First-principles data

## V2RuB2(111) (Cmmm)
r²SCAN results
γ_surf: 3.1 J/m^2

## Mo2NiB2 (Immm)
r²SCAN results
formation energy per atom: -0.5 eV per atom

## Co3Os (P-6m2)
r²SCAN results
magnetic moment: 0.0 μB per atom

## Ba2AgO2Cl (R-3m)
r2SCAN+rVV10 results
cell volume per atom: 26 Å³/atom

## NaDy3S4 (Pm-3m)
r²SCAN results
density: 6.31 g cm⁻³
energy relative to competing phases: -2 meV per atom
DOS at the Fermi level: 0.20 per eV per atom

## AgCrO4 (P-1)
HSE06 results
formation energy per atom: -0.9 eV per atom

## Heusler Ni2MnGe (Fm-3m)
r²SCAN results
magnetic moment: 1.1 μB per atom

## Zr3TiO (Pm-3m)
r²SCAN results
K0: 138 GPa

## Mn4Al11 (P-1)
r2SCAN, under hydrostatic pressure results
bulk modulus B under hydrostatic conditions: 92.4 GPa

## NbV3O8 (P2/m)
r2SCAN+U results
calculated Eg^dir: 0.60 eV

## Eu2Pd3AuGa4 (P-4m2)
r²SCAN results
remark: the magnetic order is undecided
maximum atomic magnetic moment μ_max: 6.82 μ_B
magnetic polarization J: 0.00 T
unsigned degree of spin polarisation at EF: 0.00 %
energetic preference for ferromagnetism over the lowest-lying alternative ordering: -1 meV per magnetic atom

## ordered Hg0.25Zn0.75Te (I-42m)
HSE06 results
calculated Eg^dir: 1.56 eV
calculated Eg (with SOC): 1.25 eV

## Ti2AlB6 (P6/mmm)
r²SCAN results
shear elastic modulus: 191 GPa
modulus of elasticity: 451 GPa

## NaGdCl4 (P-1)
r2SCAN+rVV10 results
formation energy per atom: -2.5 eV per atom

## NiThO3 (Pnma)
r2SCAN+U results
formation energy per atom: -3.0 eV per atom

## Fe2Co13 (P-1)
r²SCAN results
cell volume per atom: 11 Å³/atom

## CaZn2P2 (P-3m1)
AFQMC on cohesion (against r2SCAN) results
auxiliary-field quantum Monte Carlo correction to the cohesive energy: -0.16 eV per atom

## Mn13Fe3(122) (Amm2)
r²SCAN results
γ_surf: 1.9 J/m^2

## MgGa2SnN4(102) (I-4)
r²SCAN results
γ_surf: 1.9 J/m^2

## ThNi5 (P6/mmm)
r²SCAN results
magnetic moment: 0.2 μB per atom

## CoV3O8 (Iba2)
PBEsol+DMFT at 600 K, paramagnetic results
largest equal-time local moment along one axis in DMFT: 2.87 μ_B
max. long-lived local moment mz (DMFT, PM phase): 2.83 μ_B
DMFT band gap in the paramagnetic phase: 1.24 eV

## MnGa2(101) (P-1)
r²SCAN results
γ_surf: 1.0 J/m^2

## CaPb7 (Fm-3m)
the RPA on formation and cohesion (on r2SCAN's orbitals) results
atomisation energy per atom within the random phase approximation (RPA): 2.97 eV per atom
RPA formation energy: -0.146 eV per atom

## Fe3Cd2 (R-3m)
r²SCAN results
calculated band-gap energy: 0.0 eV